DFT results

In5Sn (R32), (0001) in-plane biaxial strain of +2%, no out-of-plane cell relaxation by PBEsol → mean in-plane stress (negative in compression) 1.655 GPa
Ti6GaAl5 (C2/m) by PBEsol → unit-cell edge length a 7.902 Å, unit-cell parameter b 8.036 Å, c lattice constant 6.237 Å, D_calc 4.347 g/cc, mean nearest-neighbor separation 2.787 Å, β (conventional cell) 108.4 deg
CSi3 (P3m1), (0001)-plane biaxial strain: +2.4% by GFN1-xTB (tight binding) → V/N 17 Å^3/atom
B2NP (Cmm2), under 4.5 GPa by PBE+D3(BJ) → lowest Γ-point phonon frequency excluding acoustic modes (imaginary reported as negative) -43.46 cm^-1
sederholmite (NiSe) by PBE → lowest Γ-point phonon frequency excluding acoustic modes (imaginary reported as negative) 90.25 cm^-1
NaSnP (P63mc), +3% biaxial strain in the (10-10) plane by PBE (remark: doubtful) → average high-frequency dielectric constant 10.62, zero-frequency electronic refractive index (directional average) 3.259
LaCrTeO6 (P312) by PBEsol → V/N 13 Å^3/atom
Sr2MnFeO6 (P4/mmm), (100)-plane biaxial strain: -0.8% by PW91 → mean density of states in a window of roughly ±0.2 eV centred on EF 0.216 states/eV per atom, spin polarization near the Fermi level 47.31 %, largest local spin magnetic moment μ_spin 3.062 μ_B, strain energy Es 1.645 meV/atom, mean in-plane stress (negative in compression) -2.800 GPa
TiO2 (Fd-3m), (001) in-plane biaxial strain of +2.25%, no out-of-plane cell relaxation by GFN1-xTB (tight binding) → strain energy Es 9.131 meV/atom, mean in-plane stress (negative in compression) 2.921 GPa
GeBiInTe4, ultrathin sheet, in-plane strain: +0.5%, biaxial by LDA (remark: doubtful) → mh* (harmonic average over directions) 0.317 m0
CdHg3Zn2O6 (P3m1), under 3 GPa by BLYP → V/N 16 Å^3/atom
ordered Hf0.25Zr0.5Ti0.25O2 (P-4m2), under 8 GPa by PBEsol → dilatation ΔV/V -3.737 %
TaMoS4 (P-6m2) by PBE+D3(BJ) → mean density of states in a window of roughly ±0.2 eV centred on EF 0.386 states/eV per atom, shear modulus (VRH average) 36.87 GPa, aggregate Young's modulus Y (VRH) 92.09 GPa, C11 213.3 GPa, C12 61.84 GPa, C13 8.77 GPa
ordered In0.5Ga0.5S0.5Se0.5 (P-6m2), uniaxial [1-100] strain of -1% by PBE+D3(BJ) → V/N 25 Å^3/atom
tetragonal TiRh by revTPSS → mean density of states in a window of roughly ±0.2 eV centred on EF 1.189 states/eV per atom, mean Fermi speed 3.652 10⁵ m/s
ordered Ga1.5Al0.5NP (Cm), uniaxial [010] strain of -0.8% by PET-OMat-S (machine-learned potential) → strain energy Es 0.600 meV/atom, uniaxial stress (+ tensile, − compressive) -1.468 GPa